[PBEsol] B2 ruthenium aluminide, -1% (001) biaxial strain (remark: without LO-TO splitting): top zone-centre optical mode = 332 1/cm
[PBEsol] B1 Ba1 C7 [No. 38]: volumetric mass density = 3.289 g/cm3, average nearest-neighbor distance = 1.618 Å, unit cell dimension a = 5.275 Å, lattice constant b = 5.062 Å, lattice constant c = 8.779 Å, average distance from the Ba site to its 12 nearest neighbors = 3.022 Å
[GW (G0W0@PBEsol)] 2H-tungsten ditelluride [No. 194]: calculated electronic band gap = 1.2 eV; vs measured: WTe2 (1T'): band gap = 0.06 eV (monolayer, film, epitaxial, approximate, spin-orbit gap, STS and ARPES)
[PBE+D3(BJ)] Al1 B1 P2 [No. 187] (remark: doubtful): c44 = 7.87 GPa, Voigt-Reuss-Hill Poisson ratio ν_VRH = 0.308
[LDA] Cd1 Sb4 [No. 14]: average DOS within approximately ±0.4 eV of the Fermi level = 0.241 states/eV per atom
[r²SCAN] Al2 C3 Zr5 [No. 166]: average DOS within approximately ±0.2 eV of the Fermi level = 0.277 states/eV per atom
[PBEsol] Mo1 Re1 S4, 2D form, uniaxial strain of +0.5% parallel to the shortest primitive vector: unit cell dimension a = 3.099 Å, lattice constant b = 5.454 Å, average nearest-neighbor distance = 2.377 Å, z_max − z_min of the atomic positions = 3.282 Å, shortest center-to-vertex distance in the Re coordination polyhedron = 2.360 Å, longest Re bond length in the first coordination shell = 2.395 Å
[PBE] MoSiC2 [R3m]: enthalpy of formation = 0.3 eV/atom
[TPSS] Ba1 Pt1 Sn1 [No. 187] (remark: doubtful): mean Fermi velocity ⟨vF⟩ = 4.357 10⁵ m/s
[PBEsol] Re7 W1 [No. 10], same cell size and shape as WMo7 (remark: doubtful: a control may not isolate what it is meant to, or may not be quite as described): average DOS within approximately ±0.2 eV of the Fermi level = 0.949 states/eV per atom
[PBE] Mg1 Mn1 Te2 [No. 115], uniaxial strain ∥ [001]: -1.2%: mean lateral strain ε_lat = 0.489 %
[PBEsol] C2 Si1 Sn1 [No. 156], -0.75% (0001) biaxial strain: unit cell dimension a = 3.290 Å, lattice constant c = 5.497 Å, volumetric mass density = 5.505 g/cm3, average nearest-neighbor distance = 1.947 Å, shortest center-to-vertex distance in the Sn coordination polyhedron = 2.088 Å, longest Sn bond length in the first coordination shell = 2.194 Å
[GFN1-xTB (tight binding)] Co1 Ni3 Si8 [No. 221]: cell volume per atom = 15 Å³/atom
[r²SCAN] titanium diselenide (TiSe2), 2D form, +1.2% in-plane biaxial strain: electron work function = 5.4 eV
[LDA] cubic Laves phase NaAu2, -1% (001) biaxial strain: N(EF) = 0.222 states/eV per atom, strain-induced change in total energy = 1.476 meV atom⁻¹, half-trace of the in-plane stress tensor (compression negative) = -1.218 GPa
[LDA] C4 Ge1 Sn3 [No. 25]: cell volume per atom = 15 Å³/atom